DFT results

monoclinic Ga2O3, S_O–S_O pair, charge +1, spin 1/2, on the O site with 3 Ga at a mean 1.91 Å and the O site with 3 Ga at a mean 1.91 Å, about Ci symmetry, nucleus: O with 3 Ga at 1.84 to 1.93 Å, 3.15 Å from the atom with the most spin, mean of 2 alike
functional: PBEsol on HSE06 geometries
remark: this charge is never the stable one
isotropic ¹⁷O hyperfine coupling a: -23.0 MHz
axial ¹⁷O hyperfine coupling b (A∥ = a + 2b): -4.72 MHz
quadrupole coupling eQVzz/h of ¹⁷O: 6.75 MHz
net spin on the atom (in its Voronoi cell): 0.034 electrons